First-principles data

LiZn2ScO4 [I-42m, #121] by PBEsol => volume 11.9 Å³ per atom